Computed values

gaseous Zn(NEtMe), name: (ethylmethylamido)zinc
functional: binary-encounter-Bethe (BEB) theory on G0W0 levels//ωB97X-D3(BJ)
remark: not checked against measurements
8 eV total electron ionisation (EI) cross-section: 0.0762 Å²
10 eV total electron ionisation (EI) cross-section: 0.744 Å²
12 eV total electron ionisation (EI) cross-section: 1.41 Å²
15 eV total electron ionisation (EI) cross-section: 2.92 Å²
20 eV total electron ionisation (EI) cross-section: 5.93 Å²
30 eV total electron ionisation (EI) cross-section: 10.3 Å²

gaseous Ru(CO)2, name: dicarbonylruthenium
functional: binary-encounter-Bethe (BEB) theory on G0W0 levels//ωB97X-D3(BJ)
remark: not checked against measurements
8 eV total electron ionisation (EI) cross-section: 0.142 Å²
10 eV total electron ionisation (EI) cross-section: 0.879 Å²
12 eV total electron ionisation (EI) cross-section: 1.89 Å²
15 eV total electron ionisation (EI) cross-section: 3.20 Å²
20 eV total electron ionisation (EI) cross-section: 5.85 Å²
30 eV total electron ionisation (EI) cross-section: 9.55 Å²

gaseous Re(OH)3, name: trihydroxorhenium
functional: binary-encounter-Bethe (BEB) theory on G0W0 levels//ωB97X-D3(BJ)
remark: not checked against measurements
8 eV total electron ionisation (EI) cross-section: 0.100 Å²
10 eV total electron ionisation (EI) cross-section: 0.744 Å²
12 eV total electron ionisation (EI) cross-section: 1.43 Å²
15 eV total electron ionisation (EI) cross-section: 2.79 Å²
20 eV total electron ionisation (EI) cross-section: 5.28 Å²
30 eV total electron ionisation (EI) cross-section: 8.73 Å²

gaseous Hf(OMe), name: methoxohafnium
functional: binary-encounter-Bethe (BEB) theory on Hartree-Fock orbitals with an ωB97M-V threshold
remark: not checked against measurements; its ionization threshold is unsure
8 eV total electron ionisation (EI) cross-section: 1.27 Å²
10 eV total electron ionisation (EI) cross-section: 2.78 Å²
12 eV total electron ionisation (EI) cross-section: 3.93 Å²
15 eV total electron ionisation (EI) cross-section: 5.43 Å²

gaseous TiH2, name: titanium dihydride
functional: binary-encounter-Bethe (BEB) theory on G0W0 levels//ωB97X-D3(BJ)
remark: not checked against measurements
8 eV total electron ionisation (EI) cross-section: 0.0184 Å²
10 eV total electron ionisation (EI) cross-section: 0.300 Å²
12 eV total electron ionisation (EI) cross-section: 1.06 Å²
15 eV total electron ionisation (EI) cross-section: 2.21 Å²
20 eV total electron ionisation (EI) cross-section: 3.58 Å²
30 eV total electron ionisation (EI) cross-section: 4.98 Å²

gaseous MnH(CO)3, name: tricarbonylhydridomanganese
functional: binary-encounter-Bethe (BEB) theory on G0W0 levels//ωB97X-D3(BJ)
remark: not checked against measurements; a ground state's spin is unsure
8 eV total electron ionisation (EI) cross-section: 0.0515 Å²
10 eV total electron ionisation (EI) cross-section: 0.383 Å²
12 eV total electron ionisation (EI) cross-section: 0.987 Å²
15 eV total electron ionisation (EI) cross-section: 1.86 Å²
20 eV total electron ionisation (EI) cross-section: 4.17 Å²
30 eV total electron ionisation (EI) cross-section: 8.26 Å²

gaseous SiH2(NEt2), name: (diethylamido)dihydridosilicon
functional: binary-encounter-Bethe (BEB) theory on G0W0 levels//ωB97X-D3(BJ)
remark: not checked against measurements
8 eV total electron ionisation (EI) cross-section: 0.135 Å²
10 eV total electron ionisation (EI) cross-section: 0.558 Å²
12 eV total electron ionisation (EI) cross-section: 1.15 Å²
15 eV total electron ionisation (EI) cross-section: 3.03 Å²
20 eV total electron ionisation (EI) cross-section: 7.25 Å²
30 eV total electron ionisation (EI) cross-section: 13.3 Å²

gaseous Hf(NMe2)3(OAc), name: (acetato)tris(dimethylamido)hafnium
functional: binary-encounter-Bethe (BEB) theory on Hartree-Fock orbitals with an ωB97M-V threshold
remark: not checked against measurements
8 eV total electron ionisation (EI) cross-section: 0.0789 Å²
10 eV total electron ionisation (EI) cross-section: 0.727 Å²
12 eV total electron ionisation (EI) cross-section: 1.70 Å²
15 eV total electron ionisation (EI) cross-section: 4.17 Å²
20 eV total electron ionisation (EI) cross-section: 10.9 Å²
30 eV total electron ionisation (EI) cross-section: 21.6 Å²

gaseous ZrCp(NMe2)2, name: (cyclopentadienyl)bis(dimethylamido)zirconium
functional: binary-encounter-Bethe (BEB) theory on G0W0 levels//ωB97X-D3(BJ)
remark: not checked against measurements
8 eV total electron ionisation (EI) cross-section: 0.768 Å²
10 eV total electron ionisation (EI) cross-section: 2.41 Å²
12 eV total electron ionisation (EI) cross-section: 4.45 Å²
15 eV total electron ionisation (EI) cross-section: 8.29 Å²
20 eV total electron ionisation (EI) cross-section: 16.0 Å²
30 eV total electron ionisation (EI) cross-section: 26.6 Å²

gaseous TiCpH, name: (cyclopentadienyl)hydridotitanium
functional: binary-encounter-Bethe (BEB) theory on G0W0 levels//ωB97X-D3(BJ)
remark: not checked against measurements
8 eV total electron ionisation (EI) cross-section: 0.137 Å²
10 eV total electron ionisation (EI) cross-section: 0.754 Å²
12 eV total electron ionisation (EI) cross-section: 2.02 Å²
15 eV total electron ionisation (EI) cross-section: 3.99 Å²
20 eV total electron ionisation (EI) cross-section: 7.46 Å²
30 eV total electron ionisation (EI) cross-section: 12.3 Å²

gaseous Cr(C2H4)(CO)5, name: pentacarbonyl(ethylene)chromium
functional: binary-encounter-Bethe (BEB) theory on Hartree-Fock orbitals with an ωB97M-V threshold
remark: not checked against measurements; its ionization threshold is unsure
8 eV total electron ionisation (EI) cross-section: 0.0358 Å²
10 eV total electron ionisation (EI) cross-section: 0.411 Å²
12 eV total electron ionisation (EI) cross-section: 0.991 Å²
15 eV total electron ionisation (EI) cross-section: 1.99 Å²
20 eV total electron ionisation (EI) cross-section: 4.84 Å²
30 eV total electron ionisation (EI) cross-section: 11.4 Å²

gaseous Ru(C2H4), name: (ethylene)ruthenium
functional: binary-encounter-Bethe (BEB) theory on Hartree-Fock orbitals with an ωB97M-V threshold
remark: not checked against measurements
8 eV total electron ionisation (EI) cross-section: 0.136 Å²
10 eV total electron ionisation (EI) cross-section: 0.888 Å²
12 eV total electron ionisation (EI) cross-section: 1.98 Å²

gaseous Mo(CO)(PMe3), name: carbonyl(trimethylphosphine)molybdenum
functional: binary-encounter-Bethe (BEB) theory on G0W0 levels//ωB97X-D3(BJ)
remark: not checked against measurements
8 eV total electron ionisation (EI) cross-section: 1.45 Å²
10 eV total electron ionisation (EI) cross-section: 3.16 Å²
12 eV total electron ionisation (EI) cross-section: 4.83 Å²
15 eV total electron ionisation (EI) cross-section: 7.96 Å²
20 eV total electron ionisation (EI) cross-section: 13.6 Å²
30 eV total electron ionisation (EI) cross-section: 20.8 Å²

gaseous SiCl(NH3), name: amminechlorosilicon
functional: binary-encounter-Bethe (BEB) theory on G0W0 levels//ωB97X-D3(BJ)
remark: not checked against measurements
8 eV total electron ionisation (EI) cross-section: 0.488 Å²
10 eV total electron ionisation (EI) cross-section: 1.15 Å²
12 eV total electron ionisation (EI) cross-section: 2.14 Å²
15 eV total electron ionisation (EI) cross-section: 3.94 Å²
20 eV total electron ionisation (EI) cross-section: 6.41 Å²
30 eV total electron ionisation (EI) cross-section: 9.51 Å²

gaseous Sn(NEtMe), name: (ethylmethylamido)tin
functional: binary-encounter-Bethe (BEB) theory on G0W0 levels//ωB97X-D3(BJ)
remark: not checked against measurements
8 eV total electron ionisation (EI) cross-section: 0.567 Å²
10 eV total electron ionisation (EI) cross-section: 1.50 Å²
12 eV total electron ionisation (EI) cross-section: 2.61 Å²
15 eV total electron ionisation (EI) cross-section: 4.55 Å²
20 eV total electron ionisation (EI) cross-section: 8.22 Å²
30 eV total electron ionisation (EI) cross-section: 13.0 Å²

gaseous Mo(OMe)3, name: trimethoxomolybdenum
functional: binary-encounter-Bethe (BEB) theory on G0W0 levels//ωB97X-D3(BJ)
remark: not checked against measurements
8 eV total electron ionisation (EI) cross-section: 0.0270 Å²
10 eV total electron ionisation (EI) cross-section: 0.496 Å²
12 eV total electron ionisation (EI) cross-section: 1.47 Å²
15 eV total electron ionisation (EI) cross-section: 3.45 Å²
20 eV total electron ionisation (EI) cross-section: 7.77 Å²
30 eV total electron ionisation (EI) cross-section: 13.9 Å²

gaseous ScCp, name: (cyclopentadienyl)scandium
functional: binary-encounter-Bethe (BEB) theory on G0W0 levels//ωB97X-D3(BJ)
remark: not checked against measurements
8 eV total electron ionisation (EI) cross-section: 1.37 Å²
10 eV total electron ionisation (EI) cross-section: 2.70 Å²
12 eV total electron ionisation (EI) cross-section: 4.11 Å²
15 eV total electron ionisation (EI) cross-section: 6.21 Å²
20 eV total electron ionisation (EI) cross-section: 9.56 Å²
30 eV total electron ionisation (EI) cross-section: 13.9 Å²

gaseous CoCp(NMe3), name: (cyclopentadienyl)(trimethylamine)cobalt
functional: binary-encounter-Bethe (BEB) theory on Hartree-Fock orbitals with an ωB97M-V threshold
remark: not checked against measurements
8 eV total electron ionisation (EI) cross-section: 0.508 Å²
10 eV total electron ionisation (EI) cross-section: 1.47 Å²
12 eV total electron ionisation (EI) cross-section: 2.43 Å²
15 eV total electron ionisation (EI) cross-section: 4.31 Å²
20 eV total electron ionisation (EI) cross-section: 8.88 Å²
30 eV total electron ionisation (EI) cross-section: 16.4 Å²

gaseous RuH, name: ruthenium monohydride
functional: binary-encounter-Bethe (BEB) theory on G0W0 levels//ωB97X-D3(BJ)
remark: not checked against measurements
8 eV total electron ionisation (EI) cross-section: 0.0657 Å²
10 eV total electron ionisation (EI) cross-section: 0.711 Å²
12 eV total electron ionisation (EI) cross-section: 1.75 Å²
15 eV total electron ionisation (EI) cross-section: 3.21 Å²
20 eV total electron ionisation (EI) cross-section: 4.97 Å²
30 eV total electron ionisation (EI) cross-section: 6.86 Å²

gaseous α-terpinene, name: 1-isopropyl-4-methyl-1,3-cyclohexadiene
functional: binary-encounter-Bethe (BEB) theory on G0W0 levels//ωB97X-D3(BJ)
remark: not checked against measurements
8 eV total electron ionisation (EI) cross-section: 0.0441 Å²
10 eV total electron ionisation (EI) cross-section: 0.523 Å²
12 eV total electron ionisation (EI) cross-section: 1.31 Å²
15 eV total electron ionisation (EI) cross-section: 4.02 Å²
20 eV total electron ionisation (EI) cross-section: 10.1 Å²
30 eV total electron ionisation (EI) cross-section: 19.0 Å²

gaseous Ag(PF3), name: (trifluorophosphine)silver
functional: binary-encounter-Bethe (BEB) theory on G0W0 levels//ωB97X-D3(BJ)
remark: not checked against measurements
8 eV total electron ionisation (EI) cross-section: 0.284 Å²
10 eV total electron ionisation (EI) cross-section: 0.743 Å²
12 eV total electron ionisation (EI) cross-section: 1.15 Å²
15 eV total electron ionisation (EI) cross-section: 2.25 Å²
20 eV total electron ionisation (EI) cross-section: 4.26 Å²
30 eV total electron ionisation (EI) cross-section: 7.65 Å²

gaseous HfClBr, name: bromochlorohafnium
functional: binary-encounter-Bethe (BEB) theory on G0W0 levels//ωB97X-D3(BJ)
remark: not checked against measurements; spin-contaminated
8 eV total electron ionisation (EI) cross-section: 0.0304 Å²
10 eV total electron ionisation (EI) cross-section: 0.648 Å²
12 eV total electron ionisation (EI) cross-section: 1.41 Å²
15 eV total electron ionisation (EI) cross-section: 3.75 Å²
20 eV total electron ionisation (EI) cross-section: 7.04 Å²
30 eV total electron ionisation (EI) cross-section: 10.7 Å²

gaseous AlMe2(NH3), name: amminedimethylaluminium
functional: binary-encounter-Bethe (BEB) theory on G0W0 levels//ωB97X-D3(BJ)
remark: not checked against measurements
8 eV total electron ionisation (EI) cross-section: 0.669 Å²
10 eV total electron ionisation (EI) cross-section: 1.37 Å²
12 eV total electron ionisation (EI) cross-section: 2.27 Å²
15 eV total electron ionisation (EI) cross-section: 4.11 Å²
20 eV total electron ionisation (EI) cross-section: 7.23 Å²
30 eV total electron ionisation (EI) cross-section: 11.3 Å²

gaseous Ge(NHMe)(NEtMe), name: (ethylmethylamido)(methylamido)germanium
functional: binary-encounter-Bethe (BEB) theory on Hartree-Fock orbitals with an ωB97M-V threshold
remark: not checked against measurements
8 eV total electron ionisation (EI) cross-section: 0.0128 Å²
10 eV total electron ionisation (EI) cross-section: 0.578 Å²
12 eV total electron ionisation (EI) cross-section: 1.54 Å²
15 eV total electron ionisation (EI) cross-section: 3.25 Å²